First-principles data

| formula | space group | system | method | remark | electron effective mass [m_e] |
|---|---|---|---|---|---|
| Ba2PbAsBi | #36 | - | EV93 | doubtful: the gap is so narrow that the bands may be inverted | 1.26 |
| Hf2SnS5Se | #156 | - | HSE06+D3 | - | 0.50 |
| SrAg2Se2 | C2/c | - | mTASK | - | 0.27 |
| LuScCu2O2Se2 | #99 | - | mBJ | - | 1.48 |
| K3MnCl5 | #140 | - | DFT (r2SCAN) | doubtful | 4.95 |
| Tl2LiAlH6 | #225 | - | DFT (r2SCAN) | - | 0.28 |
| C7H5NO5 | #2 | -0.75% equibiaxial strain in (001) | rVV10 | - | 3.35 |
| LiAuSe | #63 | - | DFT (PBEsol) | - | 0.34 |
| C3H3N7O3 | P-1 | - | r2SCAN+D3(BJ) | - | 8.99 |
| C6BrCl2N3O6 | #5 | at 1.5 gigapascals | r2SCAN+D3(BJ) | doubtful | 6.27 |
| C16H16N2S4 | #2 | - | r2SCAN+D3(BJ)+SOC | doubtful | 3.94 |
| Rb2CdSnTe4 | #121 | - | DFT (PBEsol) | - | 0.30 |
| LiH3NI | #4 | - | r2SCAN+D3(BJ) | - | 0.39 |
| C3H2F6O4S2 | #4 | - | r2SCAN+D3(BJ) | doubtful | 3.28 |
| C4H12Br6O4Ta2 | #2 | at 0.5 gigapascals | DFT (LDA) | doubtful | 6.38 |
| carbon bisulfide | #64 | - | DFT (LDA) | doubtful: it relaxed to a cell whose proportions differ from the given one's by over 8% | 0.61 |